When the reaction Mo(cht)(CO)3 → Mo(cht)(CO)2* + CO (Mo(cht)(CO)3 = tricarbonyl(cycloheptatriene)molybdenum) at a full inhibitor layer of acetic acid (bound by AcOH + OH* → C2H3O2* + H2O; 3.4 per nm²) on amorphous SiO2 film surface with an areal OH density of 4.1/nm² (simulation cell cross-section 1.45 nm²) is calculated with ωB97M-V//r²SCAN+rVV10 (remark: not checked against measurements; a spectator ligand has slipped on or left its metal; a structure isn't fully relaxed; from a constrained structure, not a true saddle; one patch of a glass that a learned potential made; the slab has a lower form), the energy of the transition state with respect to the separated reactants is 1.52 eV, the Ea from the adsorbed state is 2.33 eV and the inhibitor-induced shift in transition-state energy (inhibited minus uninhibited surface, each at its best site) is 1.17 eV. When the W/o-Hf0.5Zr0.5O2/W stack in short circuit ((001)-oriented Pca2_1 film, (110)-oriented metal) (single-domain ordered alloy film of 8 cation planes, atomically sharp contacts to bcc tungsten strained to match it, P with respect to cubic fluorite, 1/2 additional fluorine per outermost cation at the upper contact, polarized toward that contact) is calculated with PBEsol with a finer k-mesh on r²SCAN+rVV10 geometries (remark: not checked against measurements; includes any change in the interface's reconstruction), the energy change from the stoichiometric interface (relative to F2 at 0 K, uncorrected) is -3.90 eV per F added. When intact In–O bond near the amorphous Al2O3/amorphous InGaZn4O7 interface (2.0 Å into the amorphous InGaZn4O7 from interface 2, total charge 0, reaction: In-O + H2O → In-OH + H-O) is calculated with HISS (remark: one path at one site in one model; more than one step, with one saddle converged; not checked against measurements), the energy of the transition state with respect to the neutral site plus free H2O is 0.88 eV. When the loss of C2H4 from Rh(C2H4)2 to give Rh(C2H4) in the gas phase is calculated with CCSD(T)//ωB97X-D3(BJ) (remark: not checked against measurements), the bond strength (BDE, 0 K) is 1.45 eV. We ran GGA-PBEsol on P on a lattice site in bcc Fe and found that its m_loc (solute) is 0.0 μB and its difference in total spin moment between the defective and perfect supercells, M(defect) − M(perfect) is -2.4 μB. When a substrate-free Hf0.5Zr0.5O2 film 8 cation layers thick, cut parallel to the (011) plane of the monoclinic P21/c crystal (hafnium planes alternating with zirconium planes, each surface carrying 3 NH in place of 3 O per 38 Å² cell) is calculated with one-shot HSE06 on r²SCAN+rVV10 orbitals and geometries (remark: not checked against measurements; sensitive to the arrangement of H), the change in ionization potential relative to the bare film (from the bulk VBM, averaged over both surfaces) is -0.68 eV. We ran rev-vdW-DF2 on Pt in place of one Mo atom 2.3 Å below the Mo/Si-terminated tetragonal MoSi2(110) surface and found that its Pt z-coordinate relative to the top atoms of the clean slab (positive towards vacuum) is -2.37 angstrom, its off-site displacement of Pt is 0.06 angstrom, its d_min(Pt–Si) is 2.60 angstrom, its d_min(Pt–Mo) is 3.14 angstrom, its Bader effective charge of Pt is -1.11 e and its Δr_max (host atoms) is 0.25 angstrom. When the reaction O-H* + Mo(MeCp)(CO)2(NO) → O-Mo(CO)2(NO)* + MeCpH (Mo(MeCp)(CO)2(NO) = dicarbonyl(methylcyclopentadienyl)(nitrosyl)molybdenum) at a full inhibitor layer of bis(dimethylamino)dimethylsilane (bound by SiMe2(NMe2)2 + H* → SiC4H12N* + C2H7N; 1.8 per nm²), less one molecule per cell, on amorphous Al2O3 film surface with an areal OH density of 7.2/nm² (surface cell area 1.11 nm², p = 10 Pa) is calculated with transition-state theory on r²SCAN+rVV10 (remark: not checked against measurements; one patch of a glass that a learned potential made; the slab has a lower form; with estimated vibrations), the log10(A / s⁻¹) for the reaction from the adsorbed state at 250 °C is 12.7 and the log10 of the surface reaction rate constant relative to the adsorbed state, k in s⁻¹, T = 250 °C is -1.3.